IrRh₃Ge₄ (#6), neutral interstitial Ir, 32-atom simulation cell, with respect to the elemental phases; HSE06 hybrid DFT (remark: doubtful: it includes the strain energy of another functional's geometry); E_f 1.70 eV
Cd3Hg2ZnSe6 (Pm), I substituting for Se (site 5 of 6), 1 in 12; r2SCAN meta-GGA; unit-cell parameter a 7.501 Å; lattice constant b 4.317 Å; lattice constant c 10.74 Å; average distance from the dopant site to its 4 nearest neighbors 3.055 Å; atomic volume change ΔΩ/Ω0 3.704 %
purple gold (AuAl₂), Cd at the Au position, 1 out of 8; DFT (PBEsol); DOS near EF (about ±0.4 eV) 0.277 states/eV per atom
CdCu₂SiS₂Se₂ (#5), Bi at the Cd position, 1 out of 4; DFT-LDA (remark: doubtful); total magnetic moment per cell 0.222 Bohr magnetons; largest local spin magnetic moment μ_spin 0.146 Bohr magnetons